We ran Meep, on r2SCAN on ScHfIr2BiTe in I-4 and found that its extinction ratio of the wire grid at 365 nm is 43.6 dB and its 365 nm transmittance as a wire-grid polarizer is 61 %.
We ran Meep, on r2SCAN with the gap of HSE06 on rhombohedral TlPb2LaSnSe4S in No. 160 and found that its extinction ratio of the wire grid at 365 nm is 62.5 dB and its 365 nm transmittance as a wire-grid polarizer is 58 %.
We ran Meep, on r2SCAN on MgHf2RhPt2Sb3 in P3m1 (gap: own, wavelength: 365, period: 100, width: 30, height: 150) and found that its extinction ratio of the wire grid at 365 nm is 45.6 dB and its 365 nm transmittance as a wire-grid polarizer is 61 %.
We ran Meep, on r2SCAN on hexagonal ZrNb3O6 in No. 182 and found that its extinction ratio of the wire grid at 365 nm is 29.1 dB and its 365 nm transmittance as a wire-grid polarizer is 65 %.